DFT results

According to HSE06 hybrid DFT, Rb2BaI4 (space group I-42d) has a computed smallest direct band-gap energy Eg,dir of 4.75 eV.

At the r²SCANh level, Sr3Nb2O8 (space group R-3m) shows a computed smallest direct band-gap energy Eg,dir of 5.82 eV, a calculated density of 4.72 g/cm^3 and a decomposition energy (negative if stable) of 65 meV atom⁻¹.

At the HSE06 hybrid DFT level, NiTeO4 (space group P2_1/c) shows a computed smallest direct band-gap energy Eg,dir of 2.83 eV, a calculated density of 6.32 g/cm^3 and a decomposition energy (negative if stable) of -58 meV atom⁻¹.

According to r2SCAN meta-GGA, InGaO2 (space group I4mm) has a computed smallest direct band-gap energy Eg,dir of 1.37 eV.

According to r²SCAN+rVV10, Mg5P2Te2 (space group P-3m1) has a computed smallest direct band-gap energy Eg,dir of 2.23 eV.

According to r²SCAN+rVV10, Sc2SnSe5 (space group P-6m2) has a computed smallest direct band-gap energy Eg,dir of 0.57 eV.

At the HSE06+D3 level, Sb2SiSe5 (space group P-1) shows a computed smallest direct band-gap energy Eg,dir of 2.07 eV and a calculated density of 5.01 g/cm^3.

At the r2SCAN meta-GGA level, monoclinic CuNb2O6 (space group P21/c) shows a computed smallest direct band-gap energy Eg,dir of 1.27 eV.

At the r²SCAN+rVV10 level, GeIrF8 (space group C2) shows a computed smallest direct band-gap energy Eg,dir of 0.81 eV.

According to r²SCAN+rVV10, NiAuO2(NO3) (space group Cmme) has a computed smallest direct band-gap energy Eg,dir of 0.59 eV.

According to HSE06 hybrid DFT, C3HBN (space group P-3m1) has a computed smallest direct band-gap energy Eg,dir of 4.29 eV.

At the r2SCAN meta-GGA level, Zn2ZrO4 (space group Cc) shows a computed smallest direct band-gap energy Eg,dir of 1.63 eV.

At the r2SCAN meta-GGA level, ScGa3O6 (space group P2/m) shows a computed smallest direct band-gap energy Eg,dir of 3.10 eV.

At the HSE06 hybrid DFT level, Bi2Mn4O9 (space group C2/c) shows a computed smallest direct band-gap energy Eg,dir of 2.05 eV, a calculated density of 7.09 g/cm^3 and a decomposition energy (negative if stable) of 49 meV atom⁻¹.

According to r2SCAN meta-GGA, GaRuO3 (space group P2/c) has a computed smallest direct band-gap energy Eg,dir of 0.46 eV.

According to r²SCAN+U, Ni2ZrO4 (space group P1) has a computed smallest direct band-gap energy Eg,dir of 2.89 eV.